Computed values

formula  space group  method  remark  result
Cs2ThI6  P-3m1  r2SCAN+rVV10  doubtful  hole mass (harmonic mean over directions) 0.986 m_e
CsGeSbBr6  P312  r²SCAN  doubtful  hole mass (harmonic mean over directions) 4.598 m_e
MgPb3S3Se  Cm  r2SCAN+rVV10  -  hole mass (harmonic mean over directions) 0.234 m_e
Cs2TlCl5  I4mm  GGA-PBEsol  -  hole mass (harmonic mean over directions) 2.018 m_e; shear modulus (Hill average) 2.54 GPa; Young's modulus (Hill average) 7.04 GPa; elastic constant C11 14.40 GPa; elastic constant C12 7.30 GPa